Calculated properties

Calculations on TiWMoC2 (R3m) with PET-MAD-S 1.6 (machine-learned potential) yield an arithmetic mean of the Voigt and Reuss shear moduli of 104.8 GPa, an E_Hill of 274.9 GPa, a C11 of 389.6 GPa, a C12 of 128.3 GPa, a C13 of 189.1 GPa and a C33 of 405.4 GPa.
With PET-OMAD-S (machine-learned potential), we obtain for YZrB₄ (Pmmm) an arithmetic mean of the Voigt and Reuss shear moduli of 179.2 GPa, an E_Hill of 410.2 GPa, a highest Γ-point phonon frequency of the simulation cell of 746.3 cm^-1, an energy relative to the composition-weighted average of YB₂ and ZrB₂ in their P6/mmm forms of 1.920 meV per atom, a Hill-averaged Poisson ratio of 0.144 and a vL (polycrystal) of 8.713 km/s.
With GFN1-xTB (tight binding), we obtain for Ga₂AlP₂As (P3m1) an arithmetic mean of the Voigt and Reuss shear moduli of 32.10 GPa, an E_Hill of 81.78 GPa, a C11 of 109.6 GPa, a C12 of 41.86 GPa, a C13 of 30.67 GPa and a C33 of 116.8 GPa.
Calculations on antifluorite Na₂S (Fm3̄m) with PBE yield an arithmetic mean of the Voigt and Reuss shear moduli of 17.95 GPa, an E_Hill of 44.37 GPa, a C11 of 53.46 GPa, a C12 of 15.30 GPa, a C44 of 17.23 GPa and a highest Γ-point phonon frequency of the simulation cell of 239.4 cm^-1. Experiment gives it a C11 of 81.4 GPa (antifluorite), a C12 of 33.4 GPa (antifluorite) and a C44 of 21.3 GPa (antifluorite).
Calculations on AlBN₂ (R3m) with PET-OMAD-S (machine-learned potential) yield an arithmetic mean of the Voigt and Reuss shear moduli of 148.5 GPa, an E_Hill of 371.6 GPa, a C11 of 428.6 GPa, a C12 of 169.0 GPa, a C13 of 103.1 GPa and a C33 of 649.8 GPa.
Calculations on Sr₂NCl (R3̄m) with PET-OMAD-S (machine-learned potential) yield an arithmetic mean of the Voigt and Reuss shear moduli of 30.72 GPa, an E_Hill of 76.70 GPa, a C11 of 97.65 GPa, a C12 of 27.29 GPa, a C13 of 30.03 GPa and a C33 of 87.66 GPa.
Calculations on LaY₃S₄ (Pm3̄m) with PET-OMAD-S (machine-learned potential) yield an arithmetic mean of the Voigt and Reuss shear moduli of 35.37 GPa, an E_Hill of 94.16 GPa, a highest Γ-point phonon frequency of the simulation cell of 316.9 cm^-1, an energy relative to the composition-weighted average of LaS and YS in their Fm3̄m forms of 36.22 meV per atom, a Hill-averaged Poisson ratio of 0.331 and a vL (polycrystal) of 5.210 km/s.
Calculations on In₂AlPSb₂ (I4̄m2) with PBEsol yield an arithmetic mean of the Voigt and Reuss shear moduli of 26.40 GPa, an E_Hill of 67.91 GPa, a C11 of 94.03 GPa, a C12 of 23.81 GPa and a C13 of 40.77 GPa.